First-principles data

DFT (PBEsol) gives NaReO4 (space group I41/a) (+3.6% biaxial strain in the (001) plane) a strain normal to the (001) plane of -2.824 %. DFT (PBEsol) gives Co₃Pt₂Ni₃ (space group #115) (-1% equibiaxial strain in (001)) a strain normal to the (001) plane of 1.154 %. DFT (PBEsol) gives InGa₂As₃ (space group #119) (-1.2% equibiaxial strain in (001)) a strain normal to the (001) plane of 1.080 %. r2SCAN meta-GGA gives CsSnBrI₂ perovskite (space group #123) (-0.75% equibiaxial strain in (001)) a strain normal to the (001) plane of 0.226 %.